Simulation summary

* orthorhombic La2TeO6 (space group P2_12_12_1): r²SCAN me* (DOS) 0.72 m_0, conduction band effective density of states Nc at 300 K 1.5e+19 cm^-3, energy separation between the two lowest conduction bands 0.40 eV, effective mass (holes) 9.1 m_0, valence-band density-of-states effective mass 15 m_0, NV (300 K) 1.5e+21 cm^-3
* CuGa5S8 (space group C2): r²SCAN me* (DOS) 0.26 m_0, conduction band effective density of states Nc at 300 K 3.4e+18 cm^-3, energy separation between the two lowest conduction bands 0.72 eV, effective mass (holes) 1.5 m_0, valence-band density-of-states effective mass 3.0 m_0, NV (300 K) 1.3e+20 cm^-3
* SrAu2O4 (space group I41/a): r²SCAN me* (DOS) 4.2 m_0, conduction band effective density of states Nc at 300 K 2.2e+20 cm^-3, energy separation between the two lowest conduction bands 0.53 eV, effective mass (holes) 5.5 m_0, valence-band density-of-states effective mass 16 m_0, NV (300 K) 1.6e+21 cm^-3
* Hf2Pd2InSb (space group I-42d): r²SCAN me* (DOS) 1.1 m_0, conduction band effective density of states Nc at 300 K 2.8e+19 cm^-3, energy separation between the two lowest conduction bands 0.00 eV, effective mass (holes) 0.70 m_0, valence-band density-of-states effective mass 2.1 m_0, NV (300 K) 7.9e+19 cm^-3
* monoclinic Rb3TaF7 (space group Cm): r²SCAN me* (DOS) 21 m_0, conduction band effective density of states Nc at 300 K 2.4e+21 cm^-3, energy distance to the next-lowest conduction band with the same spin orientation 0.19 eV, ΔE from CBM to opposite-spin CBM 0.21 eV, effective mass (holes) 33 m_0, valence-band density-of-states effective mass 14 m_0
* monoclinic TaNbO5 (space group Cc): r²SCAN me* (DOS) 1.4 m_0, conduction band effective density of states Nc at 300 K 4.3e+19 cm^-3, energy separation between the two lowest conduction bands 0.25 eV, effective mass (holes) 2.9 m_0, valence-band density-of-states effective mass 3.1 m_0, NV (300 K) 1.4e+20 cm^-3
* monoclinic K3CePu2O9 (space group Cm): r²SCAN me* (DOS) 8.1 m_0, conduction band effective density of states Nc at 300 K 5.7e+20 cm^-3, energy distance to the next-lowest conduction band with the same spin orientation 0.13 eV, ΔE from CBM to opposite-spin CBM 0.60 eV, effective mass (holes) 6.2 m_0, valence-band density-of-states effective mass 8.4 m_0
* orthorhombic MgThSe3 (space group Cmcm): r²SCAN me* (DOS) 1.4 m_0, conduction band effective density of states Nc at 300 K 4.3e+19 cm^-3, energy separation between the two lowest conduction bands 0.33 eV, effective mass (holes) 0.41 m_0, valence-band density-of-states effective mass 0.52 m_0, NV (300 K) 9.3e+18 cm^-3
* monoclinic SrZnF4 (space group P2_1/c): r²SCAN me* (DOS) 0.54 m_0, conduction band effective density of states Nc at 300 K 9.9e+18 cm^-3, energy separation between the two lowest conduction bands 3.14 eV, effective mass (holes) 4.8 m_0, valence-band density-of-states effective mass 4.9 m_0, NV (300 K) 2.7e+20 cm^-3
* Rb3MoH7 (space group Fmm2): r²SCAN me* (DOS) 2.6 m_0, conduction band effective density of states Nc at 300 K 1e+20 cm^-3, energy distance to the next-lowest conduction band with the same spin orientation 0.25 eV, effective mass (holes) 32 m_0, valence-band density-of-states effective mass 22 m_0, NV (300 K) 2.7e+21 cm^-3
* tetragonal Cu2BeBr4 (space group I-42m): r²SCAN me* (DOS) 0.29 m_0, conduction band effective density of states Nc at 300 K 3.9e+18 cm^-3, energy separation between the two lowest conduction bands 1.52 eV, effective mass (holes) 2.4 m_0, valence-band density-of-states effective mass 3.6 m_0, NV (300 K) 1.7e+20 cm^-3
* Tl2NiAs2O6 (space group P-1): r²SCAN+U+rVV10 me* (DOS) 19 m_0, conduction band effective density of states Nc at 300 K 2.1e+21 cm^-3, energy distance to the next-lowest conduction band with the same spin orientation 0.54 eV, effective mass (holes) 2.5 m_0, valence-band density-of-states effective mass 5.1 m_0, NV (300 K) 2.9e+20 cm^-3
* orthorhombic Cu3I2Cl (space group Imm2): r²SCAN+rVV10 me* (DOS) 0.21 m_0, conduction band effective density of states Nc at 300 K 2.5e+18 cm^-3, energy separation between the two lowest conduction bands 2.22 eV, effective mass (holes) 0.99 m_0, valence-band density-of-states effective mass 1.4 m_0, NV (300 K) 4.2e+19 cm^-3
* Hf2ZrNi4Bi2Sb2 (space group I-42m): r²SCAN me* (DOS) 0.94 m_0, conduction band effective density of states Nc at 300 K 2.3e+19 cm^-3, energy separation between the two lowest conduction bands 0.04 eV, effective mass (holes) 0.56 m_0, valence-band density-of-states effective mass 1.7 m_0, NV (300 K) 5.4e+19 cm^-3
* monoclinic C10H8O8Zn (space group C2/c): r²SCAN+rVV10 me* (DOS) 7.7 m_0, conduction band effective density of states Nc at 300 K 5.4e+20 cm^-3, energy separation between the two lowest conduction bands 0.00 eV, effective mass (holes) 2.1 m_0, valence-band density-of-states effective mass 2.7 m_0, NV (300 K) 1.1e+20 cm^-3
* monoclinic NaCr5Se8 (space group C2/m): r²SCAN me* (DOS) 2.6 m_0, conduction band effective density of states Nc at 300 K 1.1e+20 cm^-3, energy distance to the next-lowest conduction band with the same spin orientation 0.00 eV, ΔE from CBM to opposite-spin CBM 0.57 eV, effective mass (holes) 1.0 m_0, valence-band density-of-states effective mass 1.9 m_0
* Ni2GeSe4 (space group Pnma): r²SCAN me* (DOS) 6.1 m_0, conduction band effective density of states Nc at 300 K 3.8e+20 cm^-3, energy distance to the next-lowest conduction band with the same spin orientation 0.00 eV, effective mass (holes) 1.9 m_0, valence-band density-of-states effective mass 2.6 m_0, NV (300 K) 1e+20 cm^-3
* monoclinic K3TiOF5 (space group Cm): r²SCAN me* (DOS) 25 m_0, conduction band effective density of states Nc at 300 K 3.2e+21 cm^-3, energy separation between the two lowest conduction bands 0.75 eV, valence-band density-of-states effective mass 44 m_0, NV (300 K) 7.4e+21 cm^-3, VB1–VB2 splitting 0.00 eV
* TaVBr6 (space group P-31m): r²SCAN+U+rVV10 me* (DOS) 4.1 m_0, conduction band effective density of states Nc at 300 K 2.1e+20 cm^-3, energy distance to the next-lowest conduction band with the same spin orientation 0.00 eV, effective mass (holes) 1.2 m_0, valence-band density-of-states effective mass 2.5 m_0, NV (300 K) 1e+20 cm^-3
* cubic Ca3Mo2Si3O12 (space group Ia-3d): r²SCAN+U me* (DOS) 0.95 m_0, conduction band effective density of states Nc at 300 K 2.3e+19 cm^-3, energy distance to the next-lowest conduction band with the same spin orientation 0.39 eV, effective mass (holes) 4.6 m_0, valence-band density-of-states effective mass 7.2 m_0, NV (300 K) 4.8e+20 cm^-3
* monoclinic Bi3TiNbO9 (space group P2_1): r²SCAN me* (DOS) 2.5 m_0, conduction band effective density of states Nc at 300 K 1e+20 cm^-3, energy separation between the two lowest conduction bands 0.01 eV, effective mass (holes) 3.5 m_0, valence-band density-of-states effective mass 5.7 m_0, NV (300 K) 3.4e+20 cm^-3
* monoclinic RbTaO3: r²SCAN me* (DOS) 4.7 m_0, conduction band effective density of states Nc at 300 K 2.5e+20 cm^-3, energy separation between the two lowest conduction bands 0.46 eV, effective mass (holes) 11 m_0, valence-band density-of-states effective mass 13 m_0, NV (300 K) 1.2e+21 cm^-3
* trigonal Cs2NdGdS4 (space group P-3m1): r²SCAN+rVV10 me* (DOS) 1.2 m_0, conduction band effective density of states Nc at 300 K 3.5e+19 cm^-3, energy distance to the next-lowest conduction band with the same spin orientation 0.01 eV, effective mass (holes) 1.7 m_0, valence-band density-of-states effective mass 4.0 m_0, NV (300 K) 2e+20 cm^-3
* orthorhombic FeSeS (space group Pmn2_1): r²SCAN me* (DOS) 3.4 m_0, conduction band effective density of states Nc at 300 K 1.6e+20 cm^-3, energy separation between the two lowest conduction bands 0.00 eV, effective mass (holes) 1.0 m_0, valence-band density-of-states effective mass 1.6 m_0, NV (300 K) 5e+19 cm^-3
* RbLiWBr6 (space group C2/c): r²SCAN+U+rVV10 me* (DOS) 3.6 m_0, conduction band effective density of states Nc at 300 K 1.7e+20 cm^-3, energy distance to the next-lowest conduction band with the same spin orientation 1.06 eV, effective mass (holes) 9.8 m_0, valence-band density-of-states effective mass 10 m_0, NV (300 K) 8.1e+20 cm^-3
* monoclinic C16H8Br2O4 (space group C2/c): r²SCAN+rVV10 me* (DOS) 5.9 m_0, conduction band effective density of states Nc at 300 K 3.6e+20 cm^-3, energy separation between the two lowest conduction bands 0.03 eV, effective mass (holes) 5.9 m_0, valence-band density-of-states effective mass 9.6 m_0, NV (300 K) 7.5e+20 cm^-3
* orthorhombic Pt3V2Se8 (space group Pbam): r²SCAN me* (DOS) 1.8 m_0, conduction band effective density of states Nc at 300 K 6.3e+19 cm^-3, energy separation between the two lowest conduction bands 0.00 eV, effective mass (holes) 1.5 m_0, valence-band density-of-states effective mass 2.6 m_0, NV (300 K) 1.1e+20 cm^-3
* Cs3NaU3S8 (space group R-3m): r²SCAN+rVV10 me* (DOS) 6.0 m_0, conduction band effective density of states Nc at 300 K 3.7e+20 cm^-3, energy distance to the next-lowest conduction band with the same spin orientation 0.02 eV, ΔE from CBM to opposite-spin CBM 0.87 eV, effective mass (holes) 11 m_0, valence-band density-of-states effective mass 8.4 m_0
* KTlCdF4 (space group I4mm): r²SCAN me* (DOS) 3.5 m_0, conduction band effective density of states Nc at 300 K 1.6e+20 cm^-3, energy separation between the two lowest conduction bands 1.75 eV, effective mass (holes) 2.3 m_0, valence-band density-of-states effective mass 7.5 m_0, NV (300 K) 5.1e+20 cm^-3
* triclinic Cu4In3AlSe8 (space group P1): r²SCAN me* (DOS) 0.066 m_0, conduction band effective density of states Nc at 300 K 4.3e+17 cm^-3, energy separation between the two lowest conduction bands 1.68 eV, effective mass (holes) 0.91 m_0, valence-band density-of-states effective mass 1.4 m_0, NV (300 K) 3.9e+19 cm^-3
* trigonal SiPF (space group P3m1): r²SCAN+rVV10 me* (DOS) 3.3 m_0, conduction band effective density of states Nc at 300 K 1.5e+20 cm^-3, energy separation between the two lowest conduction bands 0.80 eV, effective mass (holes) 1.2 m_0, valence-band density-of-states effective mass 2.3 m_0, NV (300 K) 9e+19 cm^-3
* rhombohedral LaInTe2 (space group R3m): r²SCAN+rVV10 me* (DOS) 1.5 m_0, conduction band effective density of states Nc at 300 K 4.6e+19 cm^-3, energy separation between the two lowest conduction bands 0.84 eV, effective mass (holes) 0.27 m_0, valence-band density-of-states effective mass 0.26 m_0, NV (300 K) 3.2e+18 cm^-3